1. CoMnB$_2$ (space group Pmc2$_1$): HSE06 density of states within about 0.2 eV of the Fermi level 0.177 states/eV per atom, spin polarisation near the Fermi level 39.57 %, largest spin moment on one atom 3.067 μB
2. CoRuZrHf(110) (space group F$\bar{4}$3m), 4.5 Å film: PBEsol density of states within about 0.2 eV of the Fermi level 0.816 states/eV per atom, largest spin moment on one atom 0.000 μB
3. CrHf$_2$N$_3$(001) (space group I4/mmm), 6.6 Å film: MS-B86bl density of states within about 0.2 eV of the Fermi level 0.305 states/eV per atom, spin polarisation near the Fermi level 20.45 %, largest spin moment on one atom 2.854 μB
4. MnSc$_6$As$_2$, (10-10) film, about 12 Å thick (on the ordered crystal's own axes), with Ti for the outermost Sc: PBEsol density of states within about 0.2 eV of the Fermi level 1.013 states/eV per atom, spin polarisation near the Fermi level 10.39 %, largest spin moment on one atom 0.631 μB
5. AlAg$_3$(11$\bar{2}$0) (space group P$\bar{6}$m2), 4.3 Å film: r²SCAN (remark: doubtful) density of states within about 0.2 eV of the Fermi level 0.512 states/eV per atom
6. Al$_2$Pt$_3$Nb(101) (space group P4/mmm), 10.9 Å film: r²SCAN density of states within about 0.2 eV of the Fermi level 0.408 states/eV per atom
7. Al$_2$Ag$_2$Co(11$\bar{2}$0) (space group R3m), 4.2 Å film: HSE06 density of states within about 0.2 eV of the Fermi level 0.328 states/eV per atom, spin polarisation near the Fermi level 25.39 %, largest spin moment on one atom 2.181 μB
8. SrPdAl3 (space group I4mm), (100) surface, 10.8 Å film: r²SCAN (remark: doubtful) density of states within about 0.2 eV of the Fermi level 0.518 states/eV per atom
9. YSi2 (space group P6/mmm), (10-11) surface, 15.7 Å film: HSE06 density of states within about 0.2 eV of the Fermi level 0.446 states/eV per atom
10. Sn$_2$Cu(001) (space group Pnma), 17.6 Å film: r²SCAN+SOC density of states within about 0.2 eV of the Fermi level 0.376 states/eV per atom
11. Ti2TaCo3 (space group P4/mmm), (101) surface, 11.0 Å film: PBEsol density of states within about 0.2 eV of the Fermi level 0.725 states/eV per atom, spin polarisation near the Fermi level 0.19 %, largest spin moment on one atom 0.685 μB
12. CuPd$_2$(001) (space group I4/mmm), 11.0 Å film: HISS (remark: doubtful) density of states within about 0.2 eV of the Fermi level 0.361 states/eV per atom